DFT results

[r2SCAN+rVV10] slab model of the orthorhombic Pca21 Hf0.5Zr0.5O2 (101) surface (free-standing, 6 cation layers), polar axis along c, alternating Hf and Zr planes, clean surfaces (remark: not checked against measurements): bulk energy of the parent phase with respect to monoclinic P21/c bulk = 38.7 meV per cation, vacuum level step across the film (positive-polarization side minus negative-polarization side) = -0.90 eV
[DFT-PBEsol] Pca21-phase ZrO2 with Si on 6.25% of cation sites, the Si dopants taking adjacent cation planes normal to the polar phase's c axis in succession, stress-free Zr30Si2O64 supercell, uniform polarization switching through the Pbcm phase, oxygen passing through the cation planes (remark: the same calculation in r2SCAN+rVV10 missed its lab check; real films switch at far lower fields): ideal coercive field from the steepest point of the switching energy profile, forward = 17.3 MV/cm, intrinsic switching field from the maximum slope of the energy path, backward = 17.2 MV/cm
[r2SCAN+rVV10//rev-vdW-DF2] reaction Co(CH2CHCH2)(CO)3(g) + 2/3 Si3H8(g) → CoSi2(s) + CH3CHCH2(g) + 3 CO(g) + 13/6 H2(g) (remark: this method missed its lab check, putting depositions too far uphill): electronic reaction energy ΔEr = 0.21 eV, free energy of reaction, ΔGr, at 200 °C and a partial pressure of 1 bar for each gas = -2.65 eV, free energy of reaction, ΔGr, at 300 °C and a partial pressure of 1 bar for each gas = -3.20 eV, free energy of reaction, ΔGr, at 400 °C and a partial pressure of 1 bar for each gas = -3.74 eV
[CCSD(T)//ωB97X-D3(BJ)] gas-phase dissociative electron attachment e⁻ + MgEtCl → MgEt + Cl⁻ (remark: not checked against measurements): thermochemical threshold at 0 K = 1.37 eV
[LC-ωPBE-D3(BJ)/SMD//B3LYP-D4] aqueous GeH2(SiH3)-OH + HF2⁻ reaction (Ge–O cleavage, SiGe cluster model), microsolvated by 3 extra waters, 1 mol/L etchant, associative route (remark: this method missed its lab check; the change with temperature is unreliable): log10 of the Eyring rate constant per bond (s⁻¹) at 80 °C and 1 M etchant = 3.6
[DFT (LDA)] wurtzite Al0.75Sc0.25N with B on 8.33% of the cation sites, (0001) film at +3% biaxial strain, one quasi-random Al32Sc12B4N48 cell (remark: the same calculation in r2SCAN+rVV10 missed its lab check): electromechanical coupling factor kt² = 38.6 %
[hybrid DFT (HSE06)] quartz (silicon dioxide) (P3221, #154), vacancy–germanium defect pair (Va(O)–Ge(Si)), charge -1, spin 1/2, about C1 symmetry, nucleus: O with 1 Si at 1.58 Å and 1 Ge at 1.84 Å, 1.84 Å from the atom with the most spin (remark: a lower, rearranged state exists): ¹⁷O HFC principal value Aii (lowest in magnitude) = -22.5 MHz, ¹⁷O HFC principal value Aii (second largest in magnitude) = -23.3 MHz, principal component of A(¹⁷O) with the largest absolute value = -34.7 MHz, core contribution to the ¹⁷O Fermi contact term = 2.13 MHz
[transition-state theory on r2SCAN+rVV10] organosilicate glass (SiCOH) with CH3/Si = 1/3 (Si30C10O55H30 model), one H2O molecule, at the bottleneck of one simulation cell, centered 1.13 Å from the nearest atom of the unperturbed glass, shortest guest–host contact H···O 1.84 Å (remark: not checked against measurements; the glass is a bond-switching model; uncertain by an order of magnitude or more; a real film may be far more permeable): decimal logarithm of the permeability P (mol m⁻¹ s⁻¹ Pa⁻¹) of that simulation cell in the dilute-gas limit at 200 °C = -16.9, decimal logarithm of the permeability P (mol m⁻¹ s⁻¹ Pa⁻¹) of that simulation cell in the dilute-gas limit at 400 °C = -16.3